At the PBEsol on HSE06 geometries level, copper incorporated on the zinc sublattice next to sulfur incorporated on the oxygen sublattice (Cu_Zn–S_O) in wurtzite zinc oxide (space group P63mc, no. 186) (defect charge +2, electron spin 1/2, point symmetry ~C1) shows a net spin on all the Cu atoms of 0.37 electrons, a net spin on all the O atoms of 0.33 electrons, a net spin on all the S atoms of 0.22 electrons and a net spin on all the Zn atoms of 0.08 electrons.